DFT results

Crystal & System & Method & Remark & Result \\
\hline
amorphous SiO2 functionalized with 4.1 Si-CH3 groups per square nanometer & reaction Mo(CO)6 → Mo(CO)5* + CO, 10 Pa gas pressure, 1.45 nm² cell & transition-state theory on ωB97M-V//r2SCAN+rVV10 & not checked against measurements; may include the release of crowding strain; one patch of a glass that a learned potential made; the slab may have a lower form & log10 of the desorption rate constant of the gaseous product in s⁻¹ at 250 °C 13.0 \\
amorphous Si3N4 with 4.3 NH2 and 4.3 NH per nm² & reaction C2H3O2* + H2 → AcOH + H* at a full inhibitor layer of acetic acid (bound by AcOH + NH2* → C2H3O2* + NH3; 4.3 per nm²), 1.16 nm² cell, gas at 10 Pa & transition-state theory on r2SCAN+rVV10 & this method missed its lab check on layers' densities and losses; its edge-sharing tetrahedra may be unusually reactive; one patch of a glass that a learned potential made; the slab has a lower form & log10 of the desorption rate constant of the gaseous product in s⁻¹ at 250 °C 10.5; log10 γ (γ = reaction probability per collision) at 250 °C -22.4 \\